DFT results

r2SCAN+rVV10 predicts that AcOI (actinium oxyiodide) [P4/nmm] has a shortest Ac–O distance of 2.48 Å and a shortest Ac–I distance of 3.56 Å.